| Compound | Symmetry | Case | Method | Calculated band gap [eV] | observed |
|---|---|---|---|---|---|
| orthorhombic Ti₂Ta₂CoAl₇ | Imm2 | -1.5% biaxial strain parallel to (001), zero out-of-plane strain | PBEsol | 0.00 | - |
| Ca2ZnSn2 | C2/m | - | HSE06 | 0.00 | - |
| orthorhombic Cd₃Hg₂Se₄Te | Imm2 | - | PBE0-1/3 | 1.74 | - |
| Y2InGa2Sb5 | I4mm | - | r2SCAN | 0.00 | - |
| rhombohedral Pd₂AuSn₄ | R3̄m | 2.5 GPa | PBEsol | 0.00 | - |
| orthorhombic GaAl₃P₂As₂ | Amm2 | - | HSE06 | 1.91 | - |
| high-temperature tetragonal La₂NiO₄ | - | - | r2SCAN | 1.12 | band gap 4.0 eV (K2NiF4 type) |
| Ru3Ir | P3m1 | -1.2% biaxial strain in the (0001) plane | r2SCAN | 0.00 | - |
| tetragonal K₆ZnCdH₁₀ | I4̄2m | (001) in-plane biaxial strain of -1% | vdW-DF-C09 | 3.57 | - |
| trigonal Sr₂MgH₆ | P3̄m1 | +2% uniaxial deformation along [112̄0] | TASK | 4.47 | - |
| orthorhombic MgSc₂SnN₄ | Pmm2 | - | r2SCAN0 | 2.80 | - |
| cubic ReFe₂Al | F4̄3m | - | r2SCAN+SOC | 0.00 | - |